We ran r2SCAN on NiAs-type PtSn and found that its mean Pt Bader volume is 22.2 Å³ and its mean Sn Bader volume is 18.4 Å³.

When MnNi15Zn4 [P4/mmm] is calculated with r2SCAN, the V/N is 11.0 Å^3/atom.

When RbLiPdF6 [P312, No. 149] is calculated with r2SCAN, the 4p-projected electron count per Rb site in the occupied bands is 6.0, the centroid of the occupied Rb 4p PDOS (E_VBM = 0) is -7.25 eV, the 4d-projected electron count per Pd site in the occupied bands is 7.5, the centroid of the occupied Pd 4d PDOS (E_VBM = 0) is -3.15 eV, the 2p-projected electron count per F site in the occupied bands is 5.6 and the centroid of the occupied F 2p PDOS (E_VBM = 0) is -2.42 eV.

We ran r2SCAN on Ca2RhPt3As4 [P-4m2, No. 115] and found that its total DOS at the Fermi energy calculated with SOC is 0.61 per eV per atom.

When CaMnF4 [P4/nbm, No. 125] is calculated with r2SCAN+U (remark: elastically unstable), the 11 component of the elastic stiffness tensor in Voigt notation is 134 GPa, the 12 component of the elastic stiffness tensor in Voigt notation is 35.2 GPa, the 13 component of the elastic stiffness tensor in Voigt notation is 46.8 GPa, the 33 component of the elastic stiffness tensor in Voigt notation is 162 GPa, the 44 component of the elastic stiffness tensor in Voigt notation is -20.7 GPa and the 66 component of the elastic stiffness tensor in Voigt notation is 22.6 GPa.

When K7O2I3 [Cmmm, No. 65] is calculated with r2SCAN+rVV10, the CBM effective mass is 0.38 m0.

When ReGaSi [P4/nmm] is calculated with r2SCAN shifted to the HSE06 gap + spin-orbit coupling, the RI at 589 nm (polarization ⊥ c) is 4.52 and the n (E ∥ c, λ = 589 nm) is 5.61.

When gamma2′-AuCd is calculated with r2SCAN, the ratio of absorption cross-section to particle volume for a small sphere suspended in water at wavelengths of 400 to 700 nm is 11 μm²/μm³ and the ratio of absorption cross-section to particle volume for a small sphere suspended in water at wavelengths of 700 to 1350 nm is 2.2 μm²/μm³.

When ZnGa14Al [P4/mmm, No. 123] is calculated with r2SCAN, the nearest-neighbour spacing d(Ga–Ga) is 2.82 Å, the minimum gallium–aluminum bond distance d_min is 2.83 Å and the minimum zinc–gallium bond distance d_min is 2.83 Å.

We ran r2SCAN on dimanganese phosphide [Pnma, No. 62] and found that its partial DOS of Mn 3d states at EF per eV and Mn atom is 0.32 and its partial DOS of P 3p states at EF per eV and P atom is 0.048.

When Y6Ir5Pd [Immm] is calculated with r2SCAN, the interband contribution to ε2 at 3 eV is 8.3 and the interband contribution to ε2 at 5 eV is 13.

We ran r2SCAN on potassium dithioferrate [C2/c, No. 15] and found that its hole effective mass at 13 degrees from the crystallographic c direction is 0.76 m0, its b-axis hole effective mass is 1.4 m0 and its hole effective mass at 13° from the normal to the bc plane is 6.1 m0.

We ran r2SCAN+rVV10 on stannite Ag2CdSnSe4 and found that its principal EFG component Vzz at the Ag site is -3.19 ×10²¹ V/m², its silver electric field gradient (EFG) asymmetry parameter is 0.00, its principal EFG component Vzz at the Cd site is 3.31 ×10²¹ V/m², its cadmium electric field gradient (EFG) asymmetry parameter is 0.00, its principal EFG component Vzz at the Sn site is 0.49 ×10²¹ V/m² and its tin electric field gradient (EFG) asymmetry parameter is 0.00.

We ran r2SCAN on BaSrAuGe3 [Fmmm, No. 69] and found that its maximum ρλ over the transport axes is 149 ×10⁻¹⁶ Ω m².

When RbNa2Ge2Br7 [Imm2, No. 44] is calculated with r2SCAN+rVV10, the minimum germanium–bromine bond distance d_min is 2.51 Å, the minimum sodium–bromine bond distance d_min is 2.81 Å and the minimum rubidium–bromine bond distance d_min is 3.80 Å.

We ran r2SCAN+rVV10 on Ba2Pd [P63mc] and found that its V/N is 44.9 Å^3/atom.

We ran r2SCAN on La2CuAu3Al4 [P-4m2, No. 115] and found that its mean Bader charge on lanthanum atoms is 1.59 e, its mean Bader charge on copper atoms is -0.98 e, its mean Bader charge on gold atoms is -2.69 e and its mean Bader charge on aluminum atoms is 1.47 e.

When Ti3Ni12Zn [P4/mmm, No. 123] is calculated with r2SCAN, the plasma energy ħω_p is 2.31 eV, the root-mean-square Fermi velocity is 2.69 ×10⁵ m/s, the resistivity–mean free path product (ρλ) is 30.9 ×10⁻¹⁶ Ω m², the minimum plasma frequency is 1.48 eV, the ħω_p (max) is 2.63 eV and the ρ0λ along the best axis is 23.0 ×10⁻¹⁶ Ω m².

We ran r2SCAN on Sc2Pd6B [Fm-3m, No. 225] (remark: elastically unstable) and found that its 11 component of the elastic stiffness tensor in Voigt notation is 218 GPa, its 12 component of the elastic stiffness tensor in Voigt notation is 137 GPa and its 44 component of the elastic stiffness tensor in Voigt notation is -14.4 GPa.

When tristrontium tungstate [P2_1/c, No. 14] is calculated with r2SCAN, the hole effective mass mh* at 15° from the (001) normal is 4.4 m0, the b-axis hole effective mass is 4.5 m0 and the mh* (15° from a) is 9.2 m0.

When K3ScBr6 [P21/c] is calculated with r2SCAN+rVV10, the mean Bader charge on potassium atoms is 0.85 e, the mean Bader charge on scandium atoms is 1.94 e and the mean Bader charge on bromine atoms is -0.75 e.

We ran r2SCAN on La5Y3S8 [R-3m] and found that its 11 component of the elastic stiffness tensor in Voigt notation is 143 GPa, its 12 component of the elastic stiffness tensor in Voigt notation is 45.6 GPa, its 13 component of the elastic stiffness tensor in Voigt notation is 75.6 GPa, its 33 component of the elastic stiffness tensor in Voigt notation is 119 GPa, its 44 component of the elastic stiffness tensor in Voigt notation is 70.3 GPa and its 14 component of the elastic stiffness tensor in Voigt notation is -31.2 GPa.

We ran r2SCAN+U on Ba3Fe2PtO9 [P6_3mc, No. 186] and found that its Néel temperature is 176 K, its mean-field estimate of the ordering temperature is 363 K, its TCW is 290 K, its energy width of the spin-wave spectrum is 102 meV, its maximum magnon propagation speed is 2.8 km s⁻¹ and its lowest spin-wave speed c_min is 1.3 km s⁻¹.

When Fe2Al9Si4O24 [C2/m, No. 12] is calculated with r2SCAN+U, the 11 component of the elastic stiffness tensor in Voigt notation is 312 GPa, the 12 component of the elastic stiffness tensor in Voigt notation is 148 GPa, the 13 component of the elastic stiffness tensor in Voigt notation is 135 GPa, the 22 component of the elastic stiffness tensor in Voigt notation is 369 GPa, the 23 component of the elastic stiffness tensor in Voigt notation is 78.7 GPa and the 33 component of the elastic stiffness tensor in Voigt notation is 373 GPa.

We ran r2SCAN on La3InSn3 [C2/m, No. 12] and found that its principal EFG component Vzz at the In site is 5.96 ×10²¹ V/m², its indium electric field gradient (EFG) asymmetry parameter is 0.48, its In quadrupolar coupling magnitude is 111 MHz and its highest ν_NQR(In) is 18.2 MHz.

When EuPd2Pt3 [P6/mmm] is calculated with r2SCAN, the mean Eu Bader volume is 18.2 Å³, the mean Pd Bader volume is 16.3 Å³ and the mean Pt Bader volume is 19.6 Å³.

When LaIrSi3 [I4mm, No. 107] is calculated with r2SCAN, the 3p-projected electron count per Si site in the occupied bands is 2.6 and the Si 3p-band center vs. EF (occupied states) is -3.98 eV.

We ran r2SCAN+U+rVV10 on chromium oxyhydroxide [R3m, No. 160] and found that its ⟨μ_spin(Cr)⟩ including induced moments is 3 μB.

We ran r2SCAN on Ca6PdAg5 [Cmmm] and found that its reflectance at 450 nm is 49 %, its reflectance at 550 nm is 71 %, its reflectance at 633 nm is 75 % and its reflectance at 650 nm is 75 %.

We ran r2SCAN on BaCaAu2Ga2 [P-3m1] and found that its wavelength at the reflectance minimum is 630 nm and its reflectivity at the bottom of the spectral dip is 57 %.

We ran r2SCAN on CaLa6Y5 [C2/m] and found that its nearest-neighbour spacing d(Y–Y) is 3.62 Å, its minimum lanthanum–yttrium bond distance d_min is 3.66 Å and its minimum calcium–lanthanum bond distance d_min is 3.72 Å.

We ran r2SCAN on FeBe4Al [F-43m, No. 216] and found that its reflectance at 450 nm is 50 %, its reflectance at 550 nm is 50 %, its reflectance at 633 nm is 51 % and its reflectance at 650 nm is 51 %.